DFT results

compound	space group	system	method	remark	CBM effective mass [mₑ]
CdCo2F6	P-31m	-	LDA+U	-	0.47
LaBS3	P2_1/m	-	DFT-LDA	-	0.84
Ca3Nb2O8	C2/m	-	SCAN	-	0.65
HfTeH2	R3m	-	LAK	-	0.29
CdAt2	R-3m	two-dimensional structure, number of layers: 4	rVV10	-	0.12
MgZnSiGeO6	Cm	-	DFT (PBEsol)	-	0.29
Ag2In2STeSe2	C2	-	r2SCAN meta-GGA	-	0.08
MgI2	R-3m	-	r2SCAN+D3(BJ)	-	0.59
Mg3Zn3S5Se	P1	-	r2SCAN meta-GGA	-	0.23
CdHfTiO5	Cmc21	-	WC	doubtful	3.62
Al4PAs2Sb	I-42m	-	HSE06 hybrid DFT	-	0.26
CsLiCdTe2	I-4m2	-	optB88-vdW	-	0.17
InGaS2Se	Cm	-	r2SCAN meta-GGA	-	0.21
InGaSSe	P3m1	two-dimensional structure, number of layers: 2	PBEsol+D3(BJ)	-	0.18
Tl2HfSe3	P2_1/m	-	r2SCAN meta-GGA	-	0.61
Rb2AsOF5	I4mm	-	r2SCAN meta-GGA	-	0.79
HfZrW4O16	C2/m	-	r2SCAN+D3(BJ)	-	0.84
CdHgZn3S5	Pm	-	r2SCAN meta-GGA	-	0.16
CaGaBSnO6	R3	-	DFT (PBEsol)	-	0.45
B3PAsSb	Cm	-	SCAN	-	0.29
SrMo2S6	C2/m	-	r2SCAN meta-GGA	-	0.48
RbSc5Te2Se6	Cm	-	DFT (PBEsol)	-	0.74
K2AuCoO4	Amm2	-	DFT (PBEsol)	doubtful: the gap is so narrow that the bands may be inverted	3.28
BeCdSe2	I-42d	-	r2SCAN meta-GGA	-	0.18
W4SeS2Te5	Cm	-	r2SCAN+rVV10	-	0.48
InAlSe2	C2/c	-	TASK	-	0.27
Ga2Al3PSb4	C2	-	LAK	-	0.20
SnGeSc4Te8	C222	-	r2SCAN meta-GGA	-	0.48
K2TeBr4	I4/mmm	-	DFT (PBEsol)	-	0.54
YMn3Al3GaO12	R-3	-	DFT (PBEsol)	not the ground state; doubtful	1.58
LiZrPtGa	F-43m	-	DFT (PBEsol)	-	1.92
W2S3Te	C2/m	two-dimensional structure, number of layers: 4	r2SCAN+D3(BJ)	-	0.53